Simulation summary

formula & space group & case & method & remark & result & experiment \\
\hline
TiTaWMo & F$\bar{4}$3m & neutral Mo-on-W antisite defect, 32 atoms per supercell & DFT-PBEsol & - & mean density of states in a window of roughly ±0.4 eV centred on E$_F$ 1.165 states/eV per atom & - \\
Ni$_2$InSn$_2$ (100) surface & Pmmn & d$_{slab}$ = 6.6 Å & MACE-MPA-0 (machine-learned potential) & - & surface energy per unit area 0.61 J/m^2 & - \\
ZrPtIn & F-43m & neutral Pt-on-In antisite, 24-atom cell & DFT-r2SCAN & - & mean outward relaxation of the nearest neighbours around the defect 0.040 Å; displacement d$_{max}$ of the most displaced host atom 0.065 Å & - \\
KInCl$_3$ & R$\bar{3}$ & - & SOGGA & - & formation enthalpy -1.40 eV atom⁻¹ & - \\
Hf2TiSnS6Se2 & Cm & - & rev-vdW-DF2 & - & average volume per atom 22.4 Å³/atom & - \\
LaCo$_2$SiP & I4mm & - & DFT-PBEsol & - & formation enthalpy -0.94 eV atom⁻¹ & - \\
ordered Ga$_{0.5}$Al$_{0.5}$P & P3m1 & neutral interstitial H, 36 atoms per supercell & DFT-r2SCAN & - & displacement d$_{max}$ of the most displaced host atom 0.468 Å & - \\
MnIr$_2$Al$_4$ & R$\bar{3}$m & - & optB88-vdW & - & magnetization M 0.45 μB/atom & - \\
In$_2$SiO$_5$ & P$\bar{1}$ & Pb replacing In (site 4 of 4), substituted fraction x = 1/8 & r2SCAN+rVV10 & - & substitution energy E$_{sub}$ 2.95 eV & - \\
MgHg$_2$S$_3$ & Cmc2$_1$ & - & DFT-PBEsol & - & electron effective mass 0.11 m0 & - \\
(11$\bar{2}$0)-oriented InTi$_{4}$SiC$_{2}$ surface & P$\bar{6}$m2, hexagonal & 4.6 Å thick layer & DFT-PBEsol & - & mean density of states in a window of roughly ±0.2 eV centred on E$_F$ 0.670 states/eV per atom & - \\
NbCo$_3$ & Pmmn & - & DFT-PBEsol & doubtful & magnetization M 0.38 μB/atom & NbCo3 (C15, Fd-3m): saturation moment per atom 0.128 μB \\
HfZr$_3$WC$_5$ & R3m & - & DFT-r2SCAN & - & mean density of states in a window of roughly ±0.4 eV centred on E$_F$ 0.212 states/eV per atom & - \\
SnPtGe & F$\bar{4}$3m & neutral Sn monovacancy, 24-site supercell, all Δμ = 0 relative to the elemental phases & MS-B86bl & doubtful: it includes the strain energy of another functional's geometry & E$_f$ 1.29 eV & - \\
ordered Cd$_{0.5}$Zn$_{0.5}$S & Cm & - & DFT-r2SCAN & - & formation enthalpy -0.90 eV atom⁻¹ & - \\
SrLa2ZrO6 & R3 & Ti substituting for Zr, 1 in 4 & r2SCAN+D3(BJ)-ATM & - & calculated largest gap near E$_F$ 4.028 eV; calculated electronic gap between occupied and empty levels 4.028 eV & - \\
LaUAs$_2$ (110) surface & P4/mmm & d$_{slab}$ = 8.8 Å & DFT-HSE06 & - & calculated band gap E$_g$ 0.00 eV & - \\
PtInF$_6$ & P$\bar{1}$ & neutral interstitial Li, 32-site supercell, all Δμ = 0 relative to the elemental phases & DFT-r2SCAN & doubtful: it includes the strain energy of another functional's geometry & E$_f$ -3.75 eV & - \\
wolframite-type magnesium molybdate & - & Pd replacing Mo, substituted fraction x = 1/4 & DFT-r2SCAN & - & total magnetization of the cell 2 μ_B; max. atomic spin moment m$_s$ 0.692 μ_B & - \\
ordered Hf$_{0.5}$Ti$_{0.5}$Se$_2$ & C2/m & two-dimensional structure, 2-layer-thick film & optPBE-vdW & - & mean density of states in a window of roughly ±0.2 eV centred on E$_F$ 0.178 states/eV per atom & - \\
AgCrTeF2 & P2/m & S substituting for F, 1 in 12 & DFT-PBEsol & - & mean density of states in a window of roughly ±0.4 eV centred on E$_F$ 0.279 states/eV per atom; spin polarisation near the Fermi level 55.03 %; total magnetization of the cell 19.56 μ_B; max. atomic spin moment m$_s$ 2.786 μ_B & - \\
boron monoselenide & Fmm2 & two-dimensional structure, 3-layer-thick film & v2-sregTM & - & calculated band gap E$_g$ 2.34 eV & - \\
MgInBi & F$\bar{4}$3m & neutral Mg self-interstitial, 24-site supercell, all Δμ = 0 relative to the elemental phases & WC & doubtful: it includes the strain energy of another functional's geometry & E$_f$ 0.02 eV & - \\
CuBSSe & I2$_1$2$_1$2$_1$ & - & DFT-r2SCAN & - & Debye temperature from elastic constants 459.8 K & - \\
BaZn2Sb2 & P4/nmm & (100) surface, 12.6 Å film & BLYP & doubtful & mean density of states in a window of roughly ±0.2 eV centred on E$_F$ 0.382 states/eV per atom & - \\
Sc$_2$WBiO$_8$ (010) surface & Cmmm & d$_{slab}$ = 10.3 Å & MACE-MPA-0 (machine-learned potential) & - & surface energy per unit area 0.51 J/m^2 & - \\
Na2Li2PbSb2 & R-3m & (10-11) surface, 8.4 Å film & TASK & - & calculated band gap E$_g$ 1.07 eV & - \\
BaAu2Si & I41/amd & (110) surface, 3.8 Å film & LAK & - & VBM depth below vacuum 3.49 eV & - \\
Fe$_2$Rh$_3$Cu & P$\bar{3}$m1 & - & DFT-HSE06 & - & magnetization M 1.58 μB/atom & - \\
GaAl2N2As & P1 & Cd substituting for Ga (site 1 of 2), 1 in 8 & DFT-PBEsol & - & mean density of states in a window of roughly ±0.4 eV centred on E$_F$ 0.071 states/eV per atom & - \\
L12 TiIr3 & Pm-3m & V substituting for Ir, 1 in 24 & DFT-r2SCAN & - & lattice parameter a 3.852 Å; mean dopant–neighbour distance over the 12 closest atoms 2.725 Å; per-atom volume change ΔV/V$_0$ 0.100 % & - \\
CaZn2Sb2 & P-3m1 & (10-11) surface, 6.8 Å film & DFT-r2SCAN & - & surface energy per unit area 0.35 J/m^2 & - \\